Calculated properties

Crystal, System, Method, Remark, min E_seg vs. substitutional solute in bulk Mo (E_seg < 0: segregation favored) [eV]
Re at the Σ9 (114)[1-10] symmetric tilt grain boundary in bcc Mo, one solute atom per 0.84 nm², r2SCAN, this method missed its lab check, -0.56